1. AgCuIn2S4 (I-4): r²SCAN elastic constant C$_{16}$ 0.7 GPa